Relaxed structures from a DFT study of an O vacancy near the interface of SiO2 on Si(001) (model 3)

They can include metastable forms and reference structures, such as a clean host or a free molecule. Learned potentials proposed many of the starting structures, and made any amorphous part.

A periodic cell (H6O68Si133), relaxed in r2SCAN:
207
Lattice="10.8886 0 0 0 10.8886 0 0.5359 0.1607 30.0152" pbc="T T T"
O 2.846 8.139 0.149
O 8.351 2.656 0.248
Si 4.405 4.083 0.645
Si 1.69 7.055 0.624
Si 3.958 9.269 0.63
Si 1.303 1.228 0.704
Si 7.266 1.525 0.775
Si 9.469 3.717 0.847
Si 7.484 7.325 0.781
Si 9.162 9.053 0.755
Si 2.843 5.37 1.878
Si 5.608 8.161 1.948
Si 8.361 5.466 1.977
Si 0.121 8.163 1.976
Si 2.849 10.868 1.97
Si 5.693 2.731 2.052
Si 8.319 10.799 2.1
Si 0.077 2.555 2.185
Si 4.258 1.331 3.33
Si 1.524 4.025 3.338
Si 4.262 6.713 3.28
Si 7.017 4.107 3.404
Si 9.755 6.735 3.386
Si 1.492 9.511 3.361
Si 6.877 9.509 3.421
Si 9.664 1.205 3.528
Si 2.898 2.68 4.708
Si 0.203 5.377 4.75
Si 5.602 5.413 4.737
Si 2.894 8.099 4.653
Si 8.322 8.109 4.703
Si 8.33 2.68 4.767
Si 0.184 10.789 4.829
Si 5.569 10.876 4.773
Si 1.55 1.312 6.107
Si 6.962 1.33 6.124
Si 4.26 4.031 6.093
Si 9.725 4.013 6.108
Si 1.569 6.752 6.083
Si 6.981 6.759 6.099
Si 9.68 9.43 6.126
Si 4.223 9.458 6.078
Si 8.352 5.376 7.447
Si 0.187 2.656 7.476
Si 5.616 2.684 7.476
Si 2.915 5.394 7.465
Si 0.183 8.083 7.457
Si 5.612 8.123 7.451
Si 2.891 10.822 7.46
Si 8.337 10.834 7.466
Si 4.261 1.3 8.807
Si 9.708 1.294 8.843
Si 1.56 4.011 8.821
Si 7.006 4.024 8.834
Si 9.728 6.712 8.813
Si 4.28 6.752 8.841
Si 1.533 9.457 8.824
Si 6.971 9.478 8.825
Si 8.347 8.078 10.137
Si 2.932 2.659 10.183
Si 8.348 2.651 10.218
Si 0.201 5.354 10.18
Si 5.66 5.388 10.194
Si 2.905 8.116 10.199
Si 0.194 10.822 10.195
Si 5.609 10.85 10.18
Si 1.593 1.286 11.548
Si 4.311 4.013 11.547
Si 1.582 6.689 11.543
Si 9.696 9.424 11.492
Si 6.936 1.31 11.581
Si 9.743 4.007 11.563
Si 7.025 6.745 11.564
Si 4.264 9.504 11.558
Si 11.042 8.03 12.827
Si 8.288 10.743 12.831
Si 0.273 2.67 12.889
Si 3.006 5.378 12.924
Si 8.376 5.358 12.936
Si 5.631 8.125 12.873
Si 5.601 2.686 13.007
Si 2.945 10.862 12.982
Si 9.7 1.233 14.04
Si 1.546 9.346 14.138
Si 1.703 3.985 14.286
Si 9.743 6.717 14.294
Si 4.389 6.76 14.3
Si 6.954 9.428 14.3
Si 6.981 4.084 14.353
Si 4.239 1.373 14.461
Si 10.951 10.631 15.344
Si 8.423 2.597 15.45
Si 0.351 5.403 15.555
Si 8.286 7.987 15.644
Si 2.909 8.076 15.569
Si 5.657 10.853 15.71
Si 5.729 5.5 15.812
Si 3.17 2.974 15.914
O 1.038 0.681 16.27
Si 10.144 3.661 16.589
Si 9.466 9.571 16.777
Si 7.432 1.044 16.891
Si 4.157 9.499 16.918
Si 1.908 6.487 16.995
Si 0.745 1.989 17.162
O 2.255 2.544 17.291
Si 4.355 4.399 17.341
Si 7.042 6.854 17.325
O 8.457 10.742 17.342
O 3.074 5.524 17.57
H 3.289 10.384 17.753
H 9.775 4.068 17.954
O 10.098 8.912 18.136
O 7.219 1.845 18.332
O 1.2 7.169 18.312
Si 5.57 8.412 18.403
O 10.881 1.4 18.513
Si 10.741 7.708 18.988
O 9.721 6.458 19.196
O 6.08 9.786 19.244
Si 8.204 5.865 19.288
O 8.22 4.188 19.425
Si 7.502 2.776 19.569
O 4.927 7.479 19.606
Si 10.711 1.581 20.075
O 6.158 2.914 20.415
O 11.111 8.401 20.42
O 8.943 1.667 20.451
O 0.609 2.881 20.546
O 4.545 0.834 20.561
Si 5.565 10.46 20.624
O 11.244 0.266 20.838
O 3.347 3.138 20.754
O 7.696 6.3 20.783
Si 4.742 2.37 21.066
Si 4.63 7.725 21.172
O 1.638 5.113 21.303
Si 10.746 9.676 21.323
O 9.126 9.913 21.31
O 6.845 0.259 21.352
Si 1.872 3.502 21.378
O 3.086 7.381 21.464
O 4.905 9.292 21.525
Si 8.4 0.433 21.572
O 5.552 6.8 22.124
Si 7.014 6.124 22.239
Si 2.307 6.226 22.267
O 5.077 2.563 22.649
O 6.907 4.551 22.659
O 1.675 2.854 22.842
O 0.44 9.422 22.795
O 8.715 0.995 23.03
O 3.374 5.374 23.132
O 1.24 6.923 23.246
O 7.822 6.923 23.393
H 2.096 3.224 23.625
Si 6.076 3.474 23.556
Si 0.598 8.25 23.905
O 7.057 2.487 24.381
O 10.041 7.834 24.438
Si 8.019 1.192 24.494
O 5.211 4.313 24.629
Si 3.824 5.13 24.653
Si 8.613 7.207 24.776
O 7.179 10.736 24.873
O 1.482 8.81 25.116
O 2.644 4.19 25.256
O 3.993 6.545 25.387
O 9.231 1.473 25.514
O 8.78 5.793 25.555
O 7.886 8.309 25.719
O 5.385 8.818 25.735
Si 6.84 9.528 25.925
H 2.905 10.69 25.999
O 0.709 2.639 26.158
Si 2.157 9.501 26.418
Si 4.493 7.654 26.457
Si 1.984 3.539 26.586
Si 10.103 2.213 26.66
O 9.333 3.594 27.034
Si 8.963 5.177 27.044
O 3.185 8.398 27.056
O 3.103 2.619 27.297
O 5.264 4.156 27.411
O 6.906 10.2 27.397
O 1.586 4.764 27.547
O 1.017 9.941 27.48
O 5.357 6.84 27.57
O 5.349 1.44 27.747
O 7.566 5.369 27.817
O 10.157 6.009 27.781
O 10.279 1.141 27.864
Si 4.543 2.818 28.006
Si 5.988 5.443 28.113
Si 6.136 0.224 28.496
Si 0.582 5.486 28.587
Si 10.991 10.732 28.556
O 9.914 9.694 29.186
O 1.411 6.666 29.308
O 5.101 10.156 29.296
H 7.737 7.254 29.361
O 7.213 0.907 29.477
O 4.392 3.11 29.591
O 10.955 4.372 29.626
H 2.375 2.336 29.741
O 5.758 5.334 29.717
O 0.97 0.31 29.831

A periodic cell (H6O68Si133, charge +2), relaxed in r2SCAN:
207
Lattice="10.8886 0 0 0 10.8886 0 0.5359 0.1607 30.0152" pbc="T T T"
O 8.357 2.682 0.249
O 2.838 8.178 0.153
Si 4.42 4.094 0.581
Si 1.679 7.085 0.571
Si 3.962 9.301 0.6
Si 1.306 1.261 0.669
Si 7.276 1.54 0.734
Si 7.475 7.353 0.744
Si 9.162 9.081 0.709
Si 9.47 3.761 0.806
Si 2.85 5.395 1.843
Si 5.608 8.19 1.938
Si 2.851 0.021 1.958
Si 5.695 2.755 2.034
Si 8.347 5.502 1.967
Si 0.113 8.195 1.963
Si 8.331 10.824 2.09
Si 0.092 2.603 2.159
Si 4.249 6.747 3.246
Si 4.256 1.369 3.309
Si 1.523 4.073 3.311
Si 1.485 9.551 3.328
Si 7.004 4.142 3.377
Si 9.744 6.774 3.368
Si 6.874 9.547 3.398
Si 9.664 1.258 3.49
Si 2.884 8.137 4.648
Si 2.89 2.722 4.701
Si 0.197 5.418 4.743
Si 5.589 5.457 4.729
Si 8.313 8.152 4.705
Si 5.564 0.028 4.766
Si 8.321 2.723 4.764
Si 0.173 10.831 4.819
Si 1.534 1.357 6.088
Si 6.95 1.372 6.111
Si 4.247 4.079 6.078
Si 9.714 4.061 6.097
Si 1.554 6.796 6.071
Si 6.962 6.806 6.085
Si 4.212 9.503 6.062
Si 9.665 9.482 6.116
Si 8.335 5.427 7.45
Si 0.173 2.701 7.487
Si 5.603 2.732 7.481
Si 2.9 5.44 7.476
Si 0.171 8.129 7.463
Si 5.592 8.17 7.46
Si 2.875 10.867 7.461
Si 8.319 10.885 7.48
Si 9.689 1.347 8.849
Si 4.233 1.356 8.798
Si 1.543 4.061 8.826
Si 6.986 4.08 8.83
Si 4.259 6.804 8.842
Si 9.703 6.767 8.811
Si 1.513 9.508 8.819
Si 6.944 9.531 8.828
Si 2.909 2.704 10.212
Si 8.335 2.725 10.237
Si 5.638 5.438 10.214
Si 11.066 5.409 10.197
Si 8.325 8.134 10.155
Si 2.879 8.168 10.217
Si 5.575 10.912 10.194
Si 11.057 10.861 10.214
Si 9.665 9.478 11.519
Si 1.555 1.329 11.559
Si 6.905 1.395 11.564
Si 4.281 4.072 11.566
Si 9.73 4.074 11.597
Si 1.539 6.755 11.553
Si 7.008 6.794 11.569
Si 4.221 9.57 11.566
Si 8.25 10.838 12.826
Si 0.234 2.692 12.939
Si 2.942 5.427 12.943
Si 11.003 8.077 12.883
Si 5.612 8.191 12.866
Si 5.599 2.763 13.034
Si 8.379 5.449 12.986
Si 2.878 10.9 13.022
Si 9.627 1.296 14.096
Si 1.462 9.402 14.212
Si 1.641 4.031 14.318
Si 4.312 6.855 14.254
Si 6.929 9.52 14.261
Si 4.235 1.403 14.43
Si 7.013 4.146 14.382
Si 9.733 6.785 14.401
Si 10.903 10.752 15.453
Si 8.418 2.658 15.574
Si 2.855 8.116 15.605
Si 0.288 5.366 15.685
Si 5.79 5.722 15.708
Si 8.317 8.233 15.664
Si 5.62 10.878 15.69
Si 3.143 2.959 15.9
O 1.076 0.938 16.094
Si 10.116 3.649 16.854
Si 4.027 9.637 16.907
Si 7.237 1.179 16.961
Si 1.902 6.478 17.026
Si 9.405 9.803 16.988
Si 4.393 4.536 17.076
Si 6.936 7.171 17.218
Si 0.829 2.004 17.296
O 2.353 2.589 17.339
O 8.332 10.952 17.512
O 3.139 5.54 17.585
H 3.104 10.583 17.594
O 6.549 2.109 18.124
H 9.652 4.01 18.207
O 1.099 7.152 18.269
O 10.016 8.974 18.261
Si 5.414 8.547 18.387
O 11.175 1.163 18.562
Si 6.022 3.578 18.643
O 7.353 4.536 18.823
O 9.535 6.411 18.919
Si 10.617 7.634 18.98
Si 7.936 6.052 19.095
O 6.057 9.807 19.234
O 4.807 7.5 19.502
Si 10.818 1.191 20.144
O 5.341 3.382 20.087
O 9.219 1.072 20.442
O 11.022 8.073 20.479
O 4.7 0.851 20.559
O 0.467 2.599 20.694
O 7.681 6.364 20.676
Si 5.618 10.422 20.682
O 0.623 10.749 20.77
Si 4.574 2.373 21.099
O 3.026 2.757 21.144
Si 4.527 7.687 21.102
O 1.541 4.941 21.351
O 3.013 7.219 21.4
O 4.782 9.256 21.448
Si 10.883 9.393 21.41
O 6.964 10.844 21.448
Si 8.54 0.171 21.622
Si 1.585 3.321 21.607
O 9.289 9.624 21.628
O 5.512 6.773 21.991
Si 6.993 6.145 22.136
Si 2.312 6.04 22.258
O 6.956 4.572 22.538
O 5.272 2.524 22.55
O 0.748 9.149 22.806
O 8.79 0.892 23.038
O 3.464 5.207 23.039
O 1.214 2.933 23.126
O 7.731 6.942 23.336
O 1.37 6.675 23.4
Si 6.203 3.474 23.473
H 1.738 3.293 23.848
Si 0.674 8.02 23.954
O 7.207 2.534 24.32
O 10.044 7.662 24.278
Si 8.095 1.188 24.456
O 5.309 4.268 24.57
Si 3.919 5.077 24.575
Si 8.585 7.179 24.687
O 7.184 10.795 24.904
O 2.733 4.202 25.271
O 4.092 6.524 25.27
O 1.37 8.569 25.288
O 9.298 1.443 25.511
O 8.688 5.775 25.515
O 7.967 8.343 25.642
O 5.448 8.805 25.684
H 2.855 10.552 25.843
Si 6.894 9.531 25.882
O 0.77 2.668 26.147
Si 4.567 7.617 26.367
Si 2.174 9.389 26.419
Si 10.165 2.215 26.619
Si 2.053 3.548 26.577
O 9.381 3.589 27.004
Si 8.984 5.164 26.98
O 3.274 8.34 27.033
O 3.15 2.6 27.293
O 5.338 4.122 27.39
O 6.944 10.139 27.4
O 5.434 6.804 27.487
O 1.665 4.752 27.582
O 1.144 9.919 27.564
O 5.403 1.419 27.721
O 10.209 6.013 27.665
O 10.372 1.155 27.847
O 7.642 5.339 27.864
Si 4.598 2.796 27.968
Si 6.05 5.425 28.065
Si 6.181 0.2 28.454
Si 0.603 5.512 28.519
Si 11.047 10.739 28.54
O 9.935 9.713 29.159
O 1.398 6.711 29.271
H 7.715 7.272 29.331
O 5.126 10.175 29.292
O 7.244 0.891 29.462
O 4.432 3.09 29.566
O 10.934 4.451 29.605
H 2.371 2.351 29.685
O 5.764 5.351 29.678
O 0.948 0.313 29.884

A periodic cell (H6O68Si133, charge +2), relaxed in r2SCAN:
207
Lattice="10.8886 0 0 0 10.8886 0 0.5359 0.1607 30.0152" pbc="T T T"
O 2.814 8.176 0.159
O 8.337 2.678 0.255
Si 4.38 4.096 0.599
Si 1.66 7.081 0.583
Si 3.933 9.305 0.601
Si 1.267 1.265 0.678
Si 7.442 7.347 0.731
Si 9.131 9.076 0.685
Si 7.246 1.55 0.751
Si 9.454 3.752 0.817
Si 2.812 5.39 1.857
Si 5.575 8.179 1.932
Si 2.808 0.011 1.959
Si 5.653 2.748 2.042
Si 8.311 5.494 1.957
Si 0.073 8.186 1.954
Si 8.297 10.811 2.08
Si 0.058 2.593 2.179
Si 4.211 6.737 3.249
Si 4.215 1.354 3.31
Si 1.485 4.064 3.32
Si 1.442 9.537 3.325
Si 6.966 4.133 3.377
Si 9.703 6.763 3.36
Si 6.839 9.533 3.392
Si 9.625 1.235 3.491
Si 2.836 8.12 4.644
Si 2.845 2.703 4.7
Si 0.146 5.403 4.74
Si 5.537 5.433 4.728
Si 8.267 8.13 4.699
Si 8.275 2.698 4.758
Si 0.128 10.806 4.82
Si 5.52 10.894 4.76
Si 1.492 1.334 6.083
Si 6.905 1.343 6.107
Si 4.197 4.047 6.083
Si 9.666 4.034 6.088
Si 1.504 6.776 6.066
Si 6.906 6.783 6.074
Si 4.165 9.48 6.056
Si 9.618 9.454 6.114
Si 8.259 5.385 7.426
Si 5.545 2.684 7.479
Si 11.011 2.672 7.475
Si 2.842 5.416 7.467
Si 5.538 8.143 7.454
Si 11 8.094 7.462
Si 2.826 10.84 7.451
Si 8.266 10.847 7.478
Si 4.198 1.291 8.811
Si 9.639 1.313 8.834
Si 1.486 4.034 8.815
Si 6.918 4.038 8.82
Si 9.612 6.725 8.78
Si 4.207 6.771 8.833
Si 1.463 9.481 8.801
Si 6.892 9.49 8.834
Si 2.876 2.68 10.177
Si 8.254 2.664 10.213
Si 5.577 5.403 10.21
Si 10.944 5.358 10.152
Si 2.826 8.141 10.194
Si 8.247 8.071 10.161
Si 5.529 10.84 10.233
Si 11.001 10.823 10.195
Si 1.411 6.741 11.441
Si 1.529 1.302 11.498
Si 9.593 9.433 11.489
Si 6.869 1.337 11.595
Si 4.236 4.031 11.563
Si 9.609 4.023 11.57
Si 6.936 6.729 11.605
Si 4.197 9.456 11.614
Si 11.016 2.614 12.837
Si 2.758 5.393 12.782
Si 10.937 8.053 12.842
Si 8.181 10.724 12.857
Si 8.291 5.381 13.028
Si 5.541 8.038 13
Si 2.872 10.902 12.958
Si 5.591 2.748 13.06
Si 9.659 1.147 14.048
Si 1.432 9.434 14.083
Si 1.465 4.014 14.153
Si 4.053 6.673 14.238
Si 4.239 1.37 14.402
Si 9.663 6.753 14.352
Si 6.869 9.431 14.364
Si 7.058 4.009 14.52
Si 10.962 10.697 15.449
Si 8.532 2.503 15.524
Si 2.775 8.196 15.472
Si 3.083 3.06 15.601
Si 11.105 5.37 15.611
Si 8.279 8.09 15.729
Si 5.619 10.895 15.779
Si 4.172 5.1 16.049
O 1.141 0.863 16.112
Si 6.332 4.885 16.689
Si 10.183 3.589 16.786
Si 1.801 6.608 16.865
Si 4.077 9.503 16.888
Si 7.41 1.087 17.012
Si 9.489 9.652 16.963
O 2.471 2.709 17.118
Si 0.983 2.029 17.238
O 3.126 5.693 17.195
Si 7.143 6.963 17.477
O 8.445 10.801 17.499
H 3.177 10.35 17.727
H 9.683 3.956 18.122
O 7.084 2.018 18.319
O 1.249 7.179 18.27
O 10.129 8.911 18.266
Si 5.491 8.409 18.384
O 0.545 1.259 18.586
Si 6.705 3.576 18.653
Si 10.837 7.685 19.074
O 6.078 9.783 19.101
O 9.844 6.412 19.224
O 7.894 4.462 19.364
Si 8.264 6.066 19.408
O 4.84 7.498 19.575
O 5.478 3.487 19.704
Si 10.995 1.33 20.149
O 4.838 0.974 20.338
O 9.389 1.198 20.402
O 0.447 8.254 20.491
Si 5.71 10.516 20.517
O 0.597 2.766 20.662
Si 4.73 2.533 20.795
O 3.193 2.975 20.838
O 7.867 6.583 20.892
O 0.79 10.923 20.86
Si 4.604 7.822 21.155
O 7.092 10.931 21.219
O 1.658 5.088 21.332
O 4.877 9.412 21.378
Si 11.04 9.541 21.428
Si 8.652 0.242 21.503
Si 1.793 3.461 21.492
O 3.091 7.404 21.513
O 9.423 9.704 21.479
O 5.593 6.943 22.074
O 5.416 2.709 22.254
Si 2.379 6.178 22.288
Si 7.067 6.321 22.28
O 7.031 4.741 22.635
O 0.756 9.277 22.891
O 8.82 0.866 22.978
O 1.583 2.937 23
O 3.519 5.325 23.06
Si 6.239 3.532 23.376
O 1.383 6.77 23.404
O 7.737 7.116 23.51
H 2.016 3.357 23.749
Si 0.716 8.11 24.002
O 7.197 2.514 24.184
Si 8.104 1.19 24.38
O 10.107 7.73 24.394
O 5.28 4.179 24.517
Si 3.956 5.09 24.586
Si 8.648 7.271 24.827
O 7.213 10.8 24.878
O 2.732 4.246 25.254
O 4.183 6.501 25.331
O 1.469 8.634 25.313
O 9.287 1.492 25.445
O 8.708 5.83 25.587
O 5.518 8.795 25.683
O 8.066 8.428 25.806
Si 6.931 9.577 25.911
H 2.931 10.612 25.954
O 0.761 2.68 26.086
Si 4.635 7.63 26.399
Si 2.026 3.572 26.538
Si 2.246 9.426 26.477
Si 10.164 2.219 26.574
O 9.398 3.591 27.005
Si 8.98 5.16 27.03
O 3.347 8.362 27.062
O 3.112 2.628 27.274
O 5.286 4.167 27.398
O 6.916 10.22 27.407
O 1.614 4.761 27.549
O 5.496 6.842 27.541
O 1.188 9.913 27.618
O 5.355 1.46 27.736
O 10.374 1.129 27.776
O 10.172 6.019 27.75
O 7.629 5.276 27.906
Si 4.548 2.834 27.969
Si 6.044 5.43 28.102
Si 6.133 0.243 28.469
Si 0.592 5.498 28.544
Si 11.034 10.738 28.53
O 9.914 9.711 29.136
O 1.405 6.693 29.277
H 7.676 7.269 29.32
O 5.089 10.196 29.297
O 7.196 0.924 29.479
O 4.37 3.121 29.566
O 10.957 4.422 29.633
H 2.342 2.348 29.694
O 5.747 5.349 29.711
O 0.874 0.346 29.895

A periodic cell (H6O68Si133), relaxed in r2SCAN:
207
Lattice="10.8886 0 0 0 10.8886 0 0.5359 0.1607 30.0152" pbc="T T T"
O 2.835 8.183 0.149
O 8.343 2.694 0.243
Si 4.416 4.103 0.62
Si 1.678 7.092 0.605
Si 3.954 9.306 0.626
Si 1.309 1.282 0.71
Si 9.168 9.095 0.748
Si 7.269 1.553 0.766
Si 9.454 3.769 0.829
Si 7.479 7.374 0.774
Si 2.841 5.402 1.85
Si 5.601 8.204 1.948
Si 2.849 0.026 1.971
Si 5.695 2.767 2.048
Si 8.348 5.512 1.974
Si 0.117 8.2 1.975
Si 8.322 10.84 2.098
Si 0.067 2.612 2.174
Si 4.25 1.381 3.33
Si 1.513 4.078 3.328
Si 4.245 6.754 3.268
Si 7.005 4.154 3.402
Si 9.74 6.783 3.386
Si 1.481 9.56 3.357
Si 6.866 9.56 3.416
Si 9.654 1.261 3.522
Si 2.88 8.145 4.647
Si 2.883 2.732 4.703
Si 0.191 5.427 4.748
Si 5.583 5.462 4.732
Si 8.306 8.163 4.702
Si 5.558 0.037 4.772
Si 8.317 2.732 4.768
Si 0.169 10.842 4.826
Si 1.53 1.37 6.105
Si 6.942 1.386 6.124
Si 4.238 4.087 6.093
Si 9.707 4.069 6.111
Si 1.549 6.807 6.083
Si 6.957 6.817 6.094
Si 4.203 9.512 6.075
Si 9.657 9.49 6.127
Si 8.327 5.438 7.443
Si 0.168 2.712 7.483
Si 5.594 2.741 7.477
Si 2.892 5.45 7.47
Si 0.16 8.139 7.455
Si 5.588 8.18 7.453
Si 2.867 10.878 7.455
Si 8.313 10.895 7.473
Si 4.227 1.364 8.805
Si 1.535 4.073 8.833
Si 6.979 4.09 8.833
Si 4.253 6.815 8.846
Si 9.697 6.776 8.814
Si 1.503 9.518 8.821
Si 6.938 9.543 8.831
Si 9.682 1.357 8.853
Si 8.318 8.146 10.141
Si 2.9 2.714 10.197
Si 8.328 2.736 10.222
Si 5.63 5.448 10.2
Si 11.056 5.42 10.184
Si 2.871 8.18 10.2
Si 5.57 10.923 10.181
Si 11.049 10.871 10.201
Si 1.531 6.768 11.547
Si 9.656 9.488 11.514
Si 1.548 1.339 11.555
Si 6.902 1.401 11.561
Si 4.273 4.082 11.561
Si 9.723 4.084 11.593
Si 7.001 6.804 11.562
Si 4.215 9.579 11.56
Si 5.606 8.201 12.842
Si 8.245 10.848 12.813
Si 11.114 2.704 12.915
Si 2.936 5.441 12.922
Si 10.996 8.088 12.863
Si 5.591 2.771 13.013
Si 8.371 5.459 12.966
Si 2.872 10.909 13.002
Si 9.628 1.302 14.089
Si 4.31 6.867 14.239
Si 1.454 9.411 14.202
Si 6.923 9.524 14.248
Si 1.636 4.041 14.302
Si 4.233 1.409 14.42
Si 7.007 4.152 14.367
Si 9.727 6.795 14.385
Si 10.899 10.758 15.436
Si 8.408 2.666 15.55
Si 2.849 8.126 15.584
Si 8.309 8.237 15.644
Si 0.281 5.378 15.66
Si 5.784 5.728 15.685
Si 5.615 10.884 15.672
Si 3.132 2.966 15.869
O 1.075 0.92 16.116
Si 10.111 3.655 16.828
Si 7.234 1.185 16.938
Si 4.021 9.643 16.896
Si 4.383 4.543 17.043
Si 1.896 6.485 16.998
Si 9.395 9.807 16.961
Si 6.926 7.178 17.205
Si 0.824 2.021 17.28
O 2.348 2.603 17.325
O 8.329 10.96 17.504
O 3.132 5.547 17.572
H 3.104 10.588 17.592
O 6.551 2.113 18.116
H 9.648 4.016 18.183
O 10.005 8.984 18.249
O 1.094 7.156 18.253
Si 5.405 8.55 18.367
O 11.18 1.208 18.576
Si 6.01 3.584 18.615
O 7.34 4.542 18.831
O 9.528 6.417 18.918
Si 10.61 7.641 18.954
Si 7.925 6.062 19.078
O 6.056 9.802 19.236
O 4.803 7.508 19.501
Si 10.812 1.207 20.146
O 5.329 3.382 20.068
O 9.213 1.086 20.449
O 11.018 8.079 20.459
O 4.691 0.85 20.558
O 0.456 2.6 20.744
O 7.682 6.371 20.672
Si 5.614 10.423 20.673
O 0.611 10.757 20.764
Si 4.574 2.378 21.084
Si 4.53 7.692 21.095
O 3.024 2.76 21.151
O 1.542 4.944 21.368
O 3.017 7.223 21.409
Si 10.872 9.395 21.389
O 6.956 10.856 21.445
O 4.781 9.261 21.452
Si 8.532 0.175 21.617
Si 1.59 3.324 21.629
O 9.277 9.625 21.61
O 5.514 6.781 21.992
Si 6.997 6.155 22.13
Si 2.313 6.048 22.269
O 5.277 2.531 22.535
O 6.956 4.582 22.539
O 0.734 9.153 22.79
O 8.787 0.878 23.042
O 3.462 5.217 23.055
O 1.241 2.944 23.156
O 7.734 6.948 23.338
O 1.365 6.688 23.402
Si 6.203 3.479 23.466
H 1.758 3.323 23.875
Si 0.668 8.037 23.95
O 7.21 2.536 24.306
O 10.039 7.679 24.281
Si 8.098 1.191 24.461
O 5.306 4.261 24.568
Si 3.92 5.081 24.591
Si 8.581 7.189 24.695
O 7.181 10.805 24.917
O 2.732 4.212 25.288
O 4.104 6.529 25.275
O 1.373 8.599 25.271
O 9.306 1.458 25.501
O 8.691 5.789 25.521
O 7.961 8.357 25.642
O 5.444 8.813 25.7
Si 6.888 9.545 25.905
H 2.862 10.56 25.863
O 0.77 2.682 26.165
Si 4.565 7.622 26.384
Si 2.165 9.4 26.428
Si 10.162 2.223 26.631
Si 2.053 3.561 26.605
O 9.367 3.596 26.993
Si 8.983 5.175 26.993
O 3.259 8.337 27.027
O 3.153 2.611 27.305
O 5.337 4.13 27.396
O 6.939 10.154 27.414
O 5.429 6.808 27.498
O 1.663 4.769 27.596
O 1.122 9.928 27.553
O 5.399 1.424 27.728
O 10.214 6.016 27.666
O 10.359 1.153 27.842
O 7.635 5.352 27.861
Si 4.601 2.804 27.993
Si 6.045 5.429 28.09
Si 6.173 0.209 28.485
Si 0.598 5.519 28.55
Si 11.046 10.75 28.561
O 9.944 9.728 29.184
O 1.39 6.718 29.291
O 5.115 10.176 29.3
H 7.73 7.298 29.355
O 7.236 0.906 29.478
O 4.442 3.101 29.58
O 10.917 4.443 29.604
H 2.382 2.39 29.746
O 5.762 5.355 29.692
O 0.98 0.347 29.861
